Calculated properties

Crystal	Space group	Case	Theory	Remark	Result
amorphous Ga-Zn oxide (Ga:Zn = 1:1)	-	O atom (neighbours Ga at 1.91 Å (which has 4 O), Zn at 2.01 Å (5 O), Zn at 2.03 Å (4 O), Zn at 2.09 Å (4 O); 3.14 Å from the defect) at an O vacancy holding two H (charge 0; as two H on metals; the missing O was bonded to 2 Ga and 1 Zn; nearest metals Ga at 1.7 Å, Ga at 2.9 Å, Ga at 3.1 Å, Zn at 3.6 Å and Ga at 3.7 Å)	HSE06 ΔSCF on r2SCAN geometries	not checked against measurements; a learned potential made the glass; includes a lasting rearrangement of the glass	core-level O 1s binding-energy shift (relative to its element's mean in the defect-free film) 0.57 eV
silicon vacancy near the interface of SiO2 with the two polar faces of 4H-SiC in model 4	-	1.3 Å into the 4H-SiC from interface 2, the C face, (000-1), of 4H-SiC against SiO2, at a site bonded to 4 C	TASK	one site in one model; the defect moves or rebonds away from this site; includes a wider rearrangement of the stack; not converged with the cell's size; the same calculation in HSE06 missed its lab check	transition level above valence band of 4H-SiC (+2/+1) 0.97 eV; transition level above valence band of 4H-SiC (+1/-1) 2.30 eV
B3 aluminum arsenide	-	vacancy–hydrogen complex (V_As–H_i), charge 0, C2v symmetry, local vibrational mode: the 2nd highest of 7, a bend or wag of H across its bonds to Al and Al	r2SCAN	the cell may be too small; may depend on the cell's size and k-points	harmonic wavenumber 709 cm-1; harmonic wavenumber (D in place of the defect's H) 507 cm-1
m-zirconia	-	chlorine–oxygen complex (Cl_O–O_i), charge -2, spin 1/2, on the O site with 3 Zr at a mean 2.09 Å, about C1 symmetry, nucleus: Zr with 6 O at 2.11 to 2.28 Å and 1 Cl at 2.48 Å, with the most spin	PBEsol on HSE06 geometries	not checked against measurements	quadrupole coupling eQVzz/h of ⁹¹Zr -24.2 MHz
Al substituting for Hf in amorphous HfO2 sandwiched between Ru(0001) electrodes	-	5.5 Å from the electrode's outer plane at interface 1, in the amorphous HfO2, at a site bonded to 8 O, 10.5×10¹³ per cm²	LAK	one site in one model; includes a wider rearrangement of the stack; far spins add noise; not checked against measurements	formation energy at the electrode's Fermi level (against fcc Al and hcp Hf) 1.72 eV
dissociation of adsorbed AlClI into AlCl* and I* on Al-terminated NiAl(100)	-	-	RPBE//rev-vdW-DF2	the saddle is mainly another motion than the bond's breaking	activation barrier from the adsorbed reactant 0.02 eV
bare (110) face of RuAl	-	Cl atom (bonded to Nb) of intact adsorbed NbCl5, coverage 1.00 per nm²	r2SCAN ΔSCF on r2SCAN+rVV10 geometries	not checked against measurements; at best metastable, as a reacted form is lower; a charge-transfer final state, so the main line may lie higher	core-level Cl 2p3/2 binding-energy shift (relative to Cl bonded to Nb in gaseous NbCl5, a mean over 5 such atoms, after adding the adsorbate-free surface's work function) -3.85 eV; final-state (screening) part of the Cl 2p3/2 shift (relative to Cl bonded to Nb in gaseous NbCl5, a mean over 5 such atoms, after adding the adsorbate-free surface's work function) -1.99 eV
hafnium oxide	Pca2_1, orthorhombic	silicon–silicon complex (Si_Hf–Si_Hf), charge -2, C1 symmetry, local vibrational mode: the 5th highest of 7	r2SCAN	its lab check passed, but had no case like this; may lie within the host's longitudinal optical band	harmonic wavenumber 816 cm-1; harmonic wavenumber (³⁰Si in place of ²⁸Si at both of the defect's Si) 814 cm-1; harmonic wavenumber (¹⁸O in place of ¹⁶O at a nearby O) 811 cm-1
ion-pair production in the gas phase (e + HfF4(CO) → CO⁺ + HfF4⁻ + e)	-	-	CCSD(T)//ωB97X-D3(BJ)	not checked against measurements	thermochemical threshold energy at 0 K 13.88 eV
OH–Si(111) with 100% coverage of the atop sites	-	surface O atom (bonded to H and Si, and to Mo of the adsorbate; 0.1 Å below the adsorbate-free surface's top heavy atom; one of 2 alike) beside reacted MoO2Cl2 (split into Cl2MoO (on O) and O (on Si)), coverage 0.87 per nm²	r2SCAN ΔSCF on r2SCAN+rVV10 geometries	its lab check passed, but had no case like this; an idealized termination; other products may be lower	core-level O 1s binding energy (from the vacuum level of the adsorbate-free surface, calibrated to one measured line) 536.86 eV
a-In-Zn-O (cation ratio In:Zn = 5:1)	-	O atom (neighbours In at 2.14 Å (which has 4 O), In at 2.21 Å (6 O), Zn at 2.28 Å (4 O), In at 2.33 Å (5 O)), defect-free, quenched sample 7, rearranged to a lower form, 1 eV broadening, energy scale calibrated to ZnO's measured peak	r2SCAN with a full core hole	such values missed their lab check; a learned potential made the glass	onset of the O K-edge absorption (where the cross-section reaches 0.25 Mb) 531.00 eV; centroid of the O K-edge absorption (over 528 to 548 eV) 538.20 eV; peak energy of the O K-edge absorption (1st of 3 peaks) 532.7 eV; peak energy of the O K-edge absorption (2nd of 3 peaks) 537.1 eV; peak energy of the O K-edge absorption (3rd of 3 peaks) 546.3 eV
SiCl4 adsorbed on Si-terminated tetragonal MoSi2(112) precovered with 4.0 PF3 per nm²	-	1.24 nm² cell	rev-vdW-DF2	the surface itself rearranges; the layer rearranges into a lower form than its reference; an adsorbed state may be short-lived; the layer has a lower arrangement that the search missed; the search may have missed a lower arrangement of the layer	longest Cl-Si bond length within the adsorbate 2.04 Å